First-principles data

Ge4TeSe3 in R-3m by HSE06 => calculated band gap 0.24 eV
F3Ni, (11-20)-oriented slab, about 10 Å thick, with Cl for the outermost F by HSE03 (remark: doubtful: this k-mesh is coarse for a metal) => electron affinity 6.68 eV
Cr2O8ScY(100) surface in I-4m2, #119, 3.5 Å film by HSE06 => largest spin moment on one atom 0.855 μB
Ca5HP3 in P63/mcm, #193, Ca_i^{0}, 36-atom cell by SOGGA (remark: doubtful: the moment doesn't fit the electron count, so bands are partly filled on this k-mesh) => net spin moment of the cell 1.165 μB, largest spin moment on one atom 0.082 μB
In6YZn in P4/mmm, #123 by r2SCAN => lattice constant a 6.673 Å, lattice constant c 4.329 Å
CuGeO3 in C2/m, #12, 2D sheet, 1 layer by r2SCAN+D3(BJ) (remark: not the ground state) => net magnetic moment 0.20 μB/atom
Ba2HfO6Sc in Fm-3m, #225 by PBEsol => density of states within about 0.4 eV of the Fermi level 0.718 states/eV per atom
Cr5KSe8 in C2/m, #12 by PBEsol (remark: doubtful: it relaxed to a cell whose proportions differ from the given one's by over 8%) => largest spin moment on one atom 2.913 μB
L12 Fe3Ge, Li_Ge, 1 in 8 by r2SCAN => density of states within about 0.4 eV of the Fermi level 0.472 states/eV per atom, spin polarisation near the Fermi level -9.21 %, largest spin moment on one atom 2.718 μB
CdS in Cm, #8, As_S (site 4 of 6), 1 in 24 by MACE-MPA-0 (machine-learned potential) => substitution energy 1.44 eV
ordered Sc0.5Ga0.25Al0.25N(010) surface in C2/m, #12, 6.1 Å film by PBEsol => electron affinity 2.65 eV
CuScY in P4/nmm, #129, Cu_Sc^{0}, 24-atom cell, from the pure elements by r2SCAN+SOC (remark: doubtful: it includes the strain energy of another functional's geometry) => formation energy 0.78 eV
AlC2GeNb4 in P-6m2, #187 by rev-vdW-DF2 => density of states within about 0.2 eV of the Fermi level 0.380 states/eV per atom
Ru2CuAl6 in C2/m, (100) surface, 4.2 Å film by PBEsol => density of states within about 0.2 eV of the Fermi level 0.514 states/eV per atom
Li2S4SiZn(100) surface in I-4, #82, 8.3 Å film by HSE06 => electron affinity 2.85 eV
orthorhombic BeN2Si in Pna21, #33, Rh_Si, 1 in 8 by r2SCAN => substitution energy 7.48 eV
La4SrTe5(100) surface in I4/mmm, #139, 6.8 Å film by HSE06 => calculated band gap 0.00 eV
GeHfPt(001) surface in Pnma, #62, 7.6 Å film by PBEsol => calculated band gap 0.00 eV
GeSc2Te in P63/mmc, #194, P_Ge, 1 in 8 by r2SCAN => substitution energy -1.67 eV
TaCoNi2, (100) film, about 7 Å thick, with Mn for the outermost Co by r2SCAN => net magnetic moment 0.57 μB/atom
Co3Ga4(0001) surface in R-3m, #166, 6.4 Å film by r2SCAN => density of states within about 0.2 eV of the Fermi level 0.612 states/eV per atom
Fe6PdPt3Ni4 in P1 by MACE-MPA-0 (machine-learned potential) => transverse speed of sound in a polycrystal 2.454 km/s, elastic Debye temperature 348.8 K
CrIr2Rh(100) surface in I-4m2, #119, 7.5 Å film by r2SCAN => mean distance to the nearest neighbour 2.593 Å, distance between the film's outermost nuclei 5.798 Å, shortest distance between two atoms 2.540 Å
ordered Ta0.5Nb0.5Sn2 in I4/mcm, #140, V_Sn^{0}, 24-atom cell by r2SCAN => density of states within about 0.4 eV of the Fermi level 0.540 states/eV per atom